When Ir(cyclo[CH2CHCHCHCHCH])(MeCp) adsorbed on Ir(211) is calculated with r2SCAN+rVV10//rev-vdW-DF2 (remark: the same calculation in rev-vdW-DF2 missed its lab check; a pose with a barely broken bond is lower; some starts fell apart, so it may be short-lived), the formation energy (against Ir(s), CH4(g) and H2(g)) is 9.10 eV.
We ran PBEsol + Boltzmann transport with a constant mean free path on BaRh2P2 (I4/mmm) (r2SCAN structure) (remark: the same calculation in r2SCAN missed its lab check; a component's sign depends on the scattering that is assumed) and found that its ordinary weak-field Hall coefficient at 295 K (negative if electron-like) (field along a) is -1.21 ×10⁻¹⁰ m³/C, its ordinary weak-field Hall coefficient at 295 K (negative if electron-like) (field along c) is -0.745 ×10⁻¹⁰ m³/C and its ordinary weak-field Hall coefficient at 295 K (negative if electron-like) (averaged over directions) is -1.06 ×10⁻¹⁰ m³/C.
When the gas-phase dissociative ionization e⁻ + NiCl2(SMe2) → NiCl(SMe2)⁺ + Cl + 2 e⁻ is calculated with B2GP-PLYP-D3(BJ)//ωB97X-D3(BJ) (remark: not checked against measurements), the thermochemical threshold energy at 0 K is 10.92 eV.
When the gas-phase reaction Ge(NEtMe)4 + H2O → Ge(NEtMe)3(OH) + HNEtMe is calculated with transition-state theory on r2SCAN-D4//PBE0-D3(BJ) (remark: not checked against measurements; the barrier from the reactants' complex may be much higher), the log10 of the rate per molecule in s⁻¹ under 100 Pa of the co-reactant (200 °C) is -4.4, the log10 of the rate per molecule in s⁻¹ under 100 Pa of the co-reactant (300 °C) is -3.2 and the log10 of the rate per molecule in s⁻¹ under 100 Pa of the co-reactant (400 °C) is -2.4.
We ran r2SCAN meta-GGA on zinc blende AlN with Ca on 4.17% of the cation sites and Hf on 4.17% of the cation sites (stress-free, one quasi-random Al44Ca2Hf2N48 cell) (remark: the same calculation in HSE06 missed its lab check) and found that its calculated band gap (counting any defect levels) is 2.53 eV.
When a free-standing (111) film of 8 cation layers cut from polar orthorhombic (Pca21) Hf0.5Zr0.5O2 (polar axis c, Hf and Zr in alternate planes, with 4 H2O taken up on each face and 1 × (H⁺ taken off on the positive face and H⁺ added on the negative face) per 45 Å² cell) is calculated with r2SCAN+rVV10 (remark: not checked against measurements), the polar displacement in the film's middle as a share of the bulk's (along the bulk's direction) is 105 %, the polar displacement of the cations relative to the anions in the film's middle (in-plane magnitude) is 0.244 Å and the polar displacement of the cations relative to the anions in the film's middle (toward the positive face) is 0.178 Å.
We ran transition-state theory on r2SCAN+rVV10 on butanethiol adsorbed on clean TiN(100) surface (supercell area 1.16 nm², p_gas = 10 Pa) (remark: not checked against measurements) and found that its log10 of the equilibrium fractional coverage by the intact molecule, ignoring reactions (250 °C) is -3.9.
When a C atom (in C2H5S; bonded to 2 H, C and S) of reacted EtSH (split into C2H5S (on Si) and H (on O)) on dried a-SiO2 with strained, exposed Si atoms and 1.4 free OH groups per nm² (0.69 nm⁻² coverage) is calculated with r2SCAN+rVV10 (remark: one small patch, and a learned potential made the glass; the surface is metastable, as it has a lower form; other products may be lower), the bond length C-H is 1.09 Å, the bond length C-C is 1.51 Å, the bond length C-S is 1.86 Å and the height above the adsorbate-free surface's top heavy atom is -0.5 Å.
When gaseous TiO(OH)⁻ (triplet, anion of: hydroxooxotitanium) is calculated with r2SCAN-D4//ωB97X-D3(BJ) (remark: the singlet is spin-contaminated, so the true gap may differ much; a ground state's spin is unsure), the electronic energy of the singlet relative to the triplet is 0.01 eV.
When Bi_Ta at the 1/2⟨111⟩ screw dislocation in Ta (Im-3m) (b = 1/2⟨111⟩, line direction ⟨111⟩, defect spacing of 8.5 Å along the line) is calculated with RPBE on PBEsol geometries (remark: the same calculation in r2SCAN missed its lab check), the binding energy to the dislocation (positive if they attract) is 0.12 eV.
We ran r2SCAN+rVV10 on a free-standing (101) film of 8 cation layers cut from polar orthorhombic (Pca21) HfO2 (polar axis c, with 4 H2O taken up on each face per 36 Å² cell) (remark: not checked against measurements; it may have no barrier to the lower form; only metastable) and found that its mean bond length of O bound to 3 cations (at the polarization's positive face) is 2.08 Å, its mean Bader charge of O bound to 3 cations (at the polarization's positive face) is -1.31 e, its mean bond length of OH bound to 1 cation (at the polarization's positive face) is 2.10 Å, its mean Bader charge of OH bound to 1 cation (at the polarization's positive face) is -0.69 e, its mean bond length of OH bound to 2 cations (at the polarization's positive face) is 2.13 Å and its mean Bader charge of OH bound to 2 cations (at the polarization's positive face) is -0.68 e.
When one Na atom on free-standing monolayer 1H-TaS2 with one S vacancy in the upper face (where it lands from above) is calculated with rev-vdW-DF2 (remark: the same calculation in r2SCAN+rVV10 missed its lab check), the height above the sheet's mid-plane is 3.03 Å.